DFT results

compound	system	theory	remark	IR intensity per cell with the field normal to the surface [km/mol]
α-cristobalite SiO2(101) with a single-silanol density of 4.9 nm⁻²	band of the Si-O stretch of OH bonded to Si (one mode per cell) at the reacting site after the step O-H* + GaMe3 → O-GaMe2* + CH4, 1.6 nm² per periodic cell	r2SCAN+rVV10	not checked against measurements; the product may have lower forms	74